First-principles data

rev-vdW-DF2//r²SCAN+rVV10 gives the reaction O-H* + HfI4 → O-HfI3* + HI (first ligand exchange) on α-cristobalite SiO2(101) with 4.9 single Si-OH groups per nm² (surface cell area 1.63 nm²) (remark: r2SCAN+rVV10 missed its lab check on barriers; a lower path may exist) an activation barrier relative to the adsorbed state of 0.47 eV, a ΔE_TS with reactants at infinite separation as reference of -0.39 eV, a reverse barrier from an intermediate of 0.34 eV and an effective energy barrier including the desorption step (largest climb from any state to any later state) of 0.53 eV. rev-vdW-DF2//r²SCAN+rVV10 predicts that the etch step (*Ge)(*Si)SiCl2 + Cl2(g) → (*Si)SiCl3 + *GeCl (Cl2 breaking the Si-Ge back bond; once the site has reacted with 1 Cl2; Ge in place of one of the site's Si neighbours) on Cl-terminated Si(100)-(2×1), one Cl per dimer atom (surface unit cell of 1.18 nm²) (remark: r2SCAN+rVV10 missed its lab check on barriers; a lower path may exist; includes the strain of a crowded layer) has an activation barrier relative to the adsorbed state of 0.45 eV, a saddle-point energy relative to the separated reactants of 0.33 eV, a reverse activation barrier, E_a,rev of 2.51 eV and a largest cumulative energy rise between any state and a later one on the reaction pathway of 0.45 eV.